Simulation summary

compound, case, theory, remark, thermodynamic transition level ε(+2/+1) relative to the valence band maximum of amorphous HfO2 [eV], thermodynamic transition level ε(+1/0) relative to the valence band maximum of amorphous HfO2 [eV]
"near-interfacial V_O defect containing 2 added H atoms, a-HfO2 on a-SiO2", "within non-crystalline SiO2, 0.8 Å from interface no. 1", DFT-HSE06, one site in one model; a metastable level; this method missed its lab check, 4.71, 1.34